DFT results

GW (G0W0@PBE) run on wurtzite AlSb [P63mc] finished: theoretical band gap = 1.54 eV [measured: AlSb (zincblende, F-43m): band gap = 1.6 eV (0 K)]